crystal  space group  case  method  result
kotulskite (PdTe)  P63/mmc  neutral V_Te, Te-rich growth conditions  r2SCAN meta-GGA  formation energy without structural relaxation 1.47 eV; variation of the total magnetic moment 0.0 μ_B
Ag2SSe2Sn  Cmc21  (100)-oriented surface, outermost layer Se, subsurface Ag  r2SCAN+rVV10  specific surface energy 0.2 J/m^2
Al3Nb2Ni  P63/mmc  (10-10)-oriented surface, outermost layer Nb2Al, subsurface 2 Al  r2SCAN meta-GGA  displacement of surface niobium atoms away from the middle of the slab -0.27 Å; displacement of surface aluminum atoms away from the middle of the slab 0.09 Å
O5STe  P-1  -  r2SCAN+rVV10  exfoliation energy per unit area 36.5 meV/Å^2; energy per atom required to isolate a layer from the bulk 65 meV atom⁻¹; exfoliation energy E_exf with the layer frozen at its bulk geometry 58.4 meV/Å^2; ionization potential (IP) of the isolated layer 8.18 eV
Cd2MgTe4Zn  I-4  (001)-oriented surface, outermost layer half a plane of CdZn, subsurface 2 Te, from the bulk band edges  HSE06 hybrid DFT  IP 6.1 eV
BaMg2Sb2  P-3m1  (10-10) surface, ending in half a plane of Ba over MgSb  r2SCAN+rVV10  calculated surface band gap 1.16 eV
GdKO6RaW  F-43m  O diffusion via vacancies, ion charge: -2, path: the easiest  r2SCAN on a learned potential's paths  E_m 1.46 eV
Cl3Cr  C2/m  -  HSE06 hybrid DFT  calculated single-layer band gap 4.09 eV